Simulation summary

Crystal	Space group	System	Functional	Least direct gap by G0W0 from HSE06 [eV]	Excess of the least direct gap over the band gap by G0W0 from HSE06 [eV]	expt.
MgHgTe2	R3m, rhombohedral	start: HSE06	G0W0 from HSE06	1.29	0.00	-
chalcopyrite ZnSiAs2	I-42d, tetragonal	start: HSE06	G0W0 from HSE06	2.07	0.00	smallest direct gap = 2.13 eV (chalcopyrite, 300 K, A transition, pseudodirect material)